Computed values

HSE06 ΔSCF on r2SCAN geometries predicts that an O atom (neighbours Ga at 1.82 Å (which has 4 O), Ga at 1.94 Å (5 O), In at 2.16 Å (6 O)) in non-crystalline In-Ga oxide of metal composition In:Ga = 2:1 (pristine structure from quench run 5) (remark: not checked against measurements; a learned potential made the glass) has an O 1s core-level shift (CLS) from the mean O binding energy in the pristine film of -0.31 eV.

r2SCAN ΔSCF predicts that an O atom (neighbours In at 2.10 Å (which has 4 O), In at 2.11 Å (5 O), In at 2.11 Å (5 O); 2.68 Å from the defect) at an O vacancy holding one H (charge -1; as H on metal; the missing O was bonded to 4 In; nearest metals In at 1.8 Å, In at 2.1 Å, In at 2.5 Å, In at 2.5 Å and Ga at 3.4 Å) in amorphous In-Ga-Zn-O (In:Ga:Zn = 4:1:1) (remark: not checked against measurements; a learned potential made the glass; it may ionize in a larger cell; metals trap two of the electrons, and in HSE06 such forms are almost never as stable as charge +1; without the cell's charged background, about 0.2 eV higher per unit of positive charge) has an O 1s core-level shift (CLS) from the mean O binding energy in the pristine film of -0.38 eV.

LAK ΔSCF on r2SCAN geometries predicts that an O atom (bonded to 1 Ti at 2.04 Å, 2 Hf at 2.12 to 2.20 Å and 1 La at 2.51 Å; bonded to the added La; 2.1 Å into the amorphous HfO2 from the electrode's outer plane) at La on Hf's site (2.7 Å into the amorphous HfO2 from the electrode's outer plane) in a stack of Ti3AlC(001)–amorphous HfO2–Ti3AlC(001) junction (remark: atoms' shifts narrowly missed their lab check; one small model of the interface; the stack's own moments are left out; the shift's zero is unsure by a few tenths of an eV) has an O 1s binding energy shift with respect to the average in defect-free amorphous HfO2 at 3–5.5 Å from the metal of -0.16 eV.

LAK ΔSCF on r2SCAN geometries predicts that an O atom (neighbours Ga at 1.85 Å (which has 4 O), Ga at 1.90 Å (4 O), Zn at 1.92 Å (4 O); 2.28 Å from the defect) at an O vacancy (charge 0; the missing O was bonded to 1 In, 1 Ga and 2 Zn; nearest metals In at 1.5 Å, Zn at 1.8 Å, Ga at 2.0 Å, Zn at 2.5 Å and Ga at 3.6 Å) in amorphous In-Ga-Zn-O (In:Ga:Zn = 1:3:2) (remark: not checked against measurements; a learned potential made the glass) has an O 1s core-level shift (CLS) from the mean O binding energy in the pristine film of 0.08 eV.

r2SCAN ΔSCF gives an O atom (bonded to 2 Hf at 1.96 to 1.98 Å with an angle of 107°; 2.3 Å from the defect's centre; 3.4 Å into the monoclinic HfO2(001) from the electrode's outer plane) at an O vacancy (2.1 Å into the monoclinic HfO2(001) from the electrode's outer plane) in a stack of monoclinic HfO2(001) film with TaC(001) top and bottom electrodes (remark: atoms' shifts narrowly missed their lab check; one small model of the interface; the stack has a lower, rebuilt form; atoms move off their sites) a defect-induced shift in the O 1s binding energy of the same atom of -0.73 eV.

HSE06 ΔSCF gives an O atom (bonded to 3 Al at 1.75 to 1.84 Å; 3.0 Å from the defect's centre; 2.8 Å into the amorphous Al2O3 from the interface) at an O vacancy with 2 N in place of 2 O beside it (charge +6; 0.1 Å into the amorphous Al2O3 from the interface) in a stack of a-Al2O3-coated a-InGaZnO4 (remark: atoms' shifts narrowly missed their lab check; one small model of the interface; includes a wider rearrangement of the stack; an unsure alignment; atoms move off their sites) an O 1s binding energy shift relative to the average inside the defect-free amorphous Al2O3 of 2.90 eV.

r2SCAN ΔSCF gives an O atom (of a hydroxyl; neighbours In at 2.23 Å (which has 6 O), In at 2.38 Å (5 O), In at 2.59 Å (5 O); H at 0.986 Å; 0.99 Å from the defect) at interstitial H (charge -1; as a hydroxyl; nearest metals In at 2.5 Å, In at 2.6 Å, In at 2.8 Å, In at 2.9 Å and In at 3.0 Å) in amorphous In2O3 (remark: a learned potential made the glass; it may ionize in a larger cell; metals trap two of the electrons, and in HSE06 such forms are almost never as stable as charge +1; includes a lasting rearrangement of the glass; without the cell's charged background, about 0.2 eV higher per unit of positive charge) an O 1s core-level shift (CLS) from the mean O binding energy in the pristine film of 0.77 eV.

HSE06 ΔSCF on r2SCAN geometries gives the complex formed by a missing oxygen atom and a substitutional nitrogen impurity at the oxygen site (V_O–N_O) in zircon-type HfSiO4 (charge +3, atom: O with 1 N at 1.57 Å, 1 Si at 1.72 Å and 1 Hf at 2.16 Å, 1.6 Å from the defect) (remark: such values missed their lab check) an O 1s BE shift vs. pristine crystal of 3.01 eV.